Computed values

At the r2SCAN+U level, trigonal MnInPaO6 (space group P312) shows a magnitude of the Mn spin magnetic moment with spin-orbit coupling of 2.66 Bohr magnetons.
According to DFT (r2SCAN), tetragonal GdNp2O2Se3 (space group I4/mmm) has a magnitude of the Gd spin magnetic moment with spin-orbit coupling of 6.95 Bohr magnetons and a magnitude of the Np spin magnetic moment with spin-orbit coupling of 2.85 Bohr magnetons.
According to DFT (r2SCAN), tetragonal Ce2Pt2In (space group P4/mbm) has a magnitude of the Ce spin magnetic moment with spin-orbit coupling of 0.74 Bohr magnetons.
According to r2SCAN+rVV10, trigonal Ba3CaU2S9 (space group P-3m1) has a magnitude of the U spin magnetic moment with spin-orbit coupling of 1.04 Bohr magnetons.